[HSE06 on r²SCAN geometries] amorphous form of InGaZnO4, Ga atom (neighbours O at 1.82, 1.86 and 1.90 Å; H at 1.60 Å; nearest metal In at 3.17 Å; 1.6 Å from the defect) at an O vacancy holding one H (charge 0; as H on metal; the missing O was bonded to 1 In, 1 Ga and 1 Zn; nearest metals Ga at 1.8 Å, In at 2.0 Å, Zn at 2.5 Å, Zn at 2.8 Å and Ga at 3.6 Å) (remark: not checked against measurements; a learned potential made the glass; it may ionize in a larger cell; this method's Ga and In couplings were 30 to 70% too small in two measured radicals; the isotropic part lacks core polarization; this form is never the stable one in HSE06): ⁶⁹Ga Fermi-contact hyperfine constant = -78.0 MHz, smallest-magnitude principal component of the ⁶⁹Ga HFC tensor = -64.0 MHz, principal value of A(⁶⁹Ga) with the second-largest magnitude = -83.0 MHz, principal ⁶⁹Ga HFCC (largest in magnitude) = -88.0 MHz
[HSE06 on r²SCAN geometries] amorphous form of Ga2O3, Ga atom (neighbours O at 1.81, 1.85, 1.85 and 1.87 Å; nearest metal Ga at 2.90 Å; 4.75 Å from the defect) at an O vacancy holding one H (charge 0; as H on metal; the missing O was bonded to 3 Ga; nearest metals Ga at 1.7 Å, Ga at 1.8 Å, Ga at 2.1 Å, Ga at 3.4 Å and Ga at 3.4 Å) (remark: not checked against measurements; a learned potential made the glass; this method's Ga and In couplings were 30 to 70% too small in two measured radicals; the isotropic part lacks core polarization; this form is never the stable one in HSE06): ⁶⁹Ga Fermi-contact hyperfine constant = 35.3 MHz, smallest-magnitude principal component of the ⁶⁹Ga HFC tensor = 33.3 MHz, principal value of A(⁶⁹Ga) with the second-largest magnitude = 33.4 MHz, principal ⁶⁹Ga HFCC (largest in magnitude) = 39.2 MHz
[LAK on r²SCAN geometries] amorphous gallium-zinc oxide (5:1 Ga:Zn), Ga atom (neighbours O at 1.83, 1.90, 2.06 and 2.10 Å; nearest metal Ga at 2.76 Å; 1.48 Å from the defect) with the most spin in its sphere at an O vacancy (charge +1; the missing O was bonded to 3 Ga; nearest metals Ga at 1.5 Å, Ga at 1.9 Å, Ga at 2.2 Å, Ga at 3.2 Å and Ga at 3.6 Å) (remark: not checked against measurements; a learned potential made the glass; the isotropic part lacks core polarization; this form is never the stable one in HSE06): ⁶⁹Ga Fermi-contact hyperfine constant = 1504 MHz, smallest-magnitude principal component of the ⁶⁹Ga HFC tensor = 1451 MHz, principal value of A(⁶⁹Ga) with the second-largest magnitude = 1455 MHz, principal ⁶⁹Ga HFCC (largest in magnitude) = 1605 MHz
[HSE06 on r²SCAN geometries] amorphous gallium-zinc oxide (1:1 Ga:Zn), Ga atom (neighbours O at 1.84, 1.85 and 1.87 Å; nearest metal Zn at 2.58 Å; 1.48 Å from the defect) with the most spin in its sphere at an O vacancy (charge +1; the missing O was bonded to 2 Ga and 1 Zn; nearest metals Ga at 1.5 Å, Ga at 2.0 Å, Zn at 2.1 Å, Ga at 3.3 Å and Ga at 3.4 Å) (remark: not checked against measurements; a learned potential made the glass; this method's Ga and In couplings were 30 to 70% too small in two measured radicals; the isotropic part lacks core polarization; this form is never the stable one in HSE06): ⁶⁹Ga Fermi-contact hyperfine constant = 1458 MHz, smallest-magnitude principal component of the ⁶⁹Ga HFC tensor = 1377 MHz, principal value of A(⁶⁹Ga) with the second-largest magnitude = 1381 MHz, principal ⁶⁹Ga HFCC (largest in magnitude) = 1617 MHz